DFT results

PET-OMAD-S+D3(BJ) (machine-learned potential) predicts that Ga4NP2As (I-42m) (+3.6% shear deformation between [110] and [001]) has an E_strained − E_unstrained of 5.140 meV/atom and a shear stress τ of 2.617 GPa.

rev-vdW-DF2 predicts that NiIn4 (Pm-3m) has a cell volume per atom of 24.7 Å3/atom.

GFN1-xTB (tight binding) gives CTiV (P3m1) (SL with (m, n) = (3, 3)) a cell volume per atom of 11.4 Å3/atom.

GAM predicts that SnGe (R-3m) ((0001) biaxial strain, ε_∥ = +2%, ε_⊥ = 0) has an average DOS within approximately ±0.2 eV of the Fermi level of 0.211 states/eV per atom, an average Fermi velocity of 4.536 10⁵ m/s, an E_strained − E_unstrained of 5.908 meV/atom and a mean biaxial stress (tension positive) of 1.521 GPa.

In the lab, AgGaS2 (chalcopyrite, I-42d) shows a band gap of 2.73 eV (300 K). HSE06 predicts that silver gallium sulfide (AgGaS2) (P3m1) has a theoretical electronic band gap of 1.83 eV.

HSE06 predicts that Lu3N2 (P-3m1) (constrained to the Sc3N2 lattice) has an average DOS within approximately ±0.2 eV of the Fermi level of 0.205 states/eV per atom.

Stillinger-Weber (force field) gives Zn4Hg2Se4TeS (Cm) a minimum optical phonon frequency ω_min at the Γ point (imaginary modes negative) of 46.57 cm^-1.

sX-LDA gives Ba2SiO4 (I4/mmm) a theoretical smallest direct gap of 4.472 eV.

r²SCAN predicts that SrCaPd2Zn (Imm2) has a cell volume per atom of 22.6 Å3/atom.

r²SCAN predicts that Bi2SnTe (I-42d) has a D_calc of 6.378 g/cm3, an average nearest-neighbour interatomic distance of 3.068 Å, a c-axis length of 16.10 Å and a mean distance d_avg of the 4 nearest atoms from the Bi site of 3.069 Å.

r²SCAN gives ScAl5N6 (P3m1) (+1.5% biaxial strain in the (0001) plane) a (0001) out-of-plane strain of -1.040 %.

GGA-PBEsol gives Hg3Sn2Se2Te3 (R3m) a D_calc of 8.575 g/cm3, an average nearest-neighbour interatomic distance of 2.938 Å, a lattice parameter along the a axis of 4.244 Å, a c-axis length of 51.40 Å and a mean distance d_avg of the 6 nearest atoms from the Hg site of 2.962 Å.